According to DFT (r2SCAN), monoclinic As2O2WZr (Cm) (using the ZrWP2O2 cell parameters) has a density of states within about 0.4 eV of the Fermi energy of 0.346 states/eV per atom. According to DFT-PBEsol, monoclinic CHf2N3Ti6 (C2/m) (-4.5% strain along [100], no Poisson relaxation) has a density of states within about 0.4 eV of the Fermi energy of 0.527 states/eV per atom, an E_strained − E_unstrained of 29.30 meV/atom and a longitudinal stress in uniaxial tension (+) or compression (−) of -16.31 GPa.